First-principles data

1. InMg2Ba6 (space group #69), (100) surface plane, film thickness 12.1 Å: HSE (remark: doubtful: it includes the strain energy of another functional's geometry) surface energy 0.36 J/m2
2. ZnCdSn2O6 (space group R3): GGA-PBEsol volume 11.9 Å³/atom
3. HgCd5Se4Te2 (space group #8), neutral vacancy on the selenium sublattice (site 1 of 4), 36 atoms per supercell: HSE12 calculated widest gap near the Fermi level 1.792 eV, calculated gap between filled and empty levels 1.792 eV
4. BaMg2Au2 (space group I4/mmm), Li substituting for Au, 1 in 10: GGA-PBEsol density of states within about 0.4 eV of the Fermi level 0.529 states/eV per atom